DFT results

With DFT-r2SCAN, we obtain for rhombohedral Al5Co4Mn (space group R-3m) a net moment of 0.11 μB/atom.
Calculations on trigonal TaHfBa2O6 (space group P-3m1) with DFT-r2SCAN yield a net moment of 0.00 μB/atom.
With MS2, we obtain for cubic Au2TmCa (space group Fm-3m) (remark: 4f moments left out) a net moment of 0.00 μB/atom.
Calculations on monoclinic Cu3O4 (space group P21/c) with r²SCAN+U+rVV10 yield a net moment of 0.00 μB/atom.
With DFT-r2SCAN, we obtain for cubic Pd3Bi3O11 (space group Pn-3) (remark: the magnetic order is undecided) a net moment of 0.03 μB/atom.
Calculations on PbSbTeSeI (space group P321) with r²SCAN+rVV10 yield a net moment of 0.00 μB/atom.
Calculations on Ca5MgWO6F6 (space group P1) with DFT-r2SCAN yield a net moment of 0.00 μB/atom.
With r²SCAN+rVV10, we obtain for Cu3S8 (space group R-3) a net moment of 0.00 μB/atom.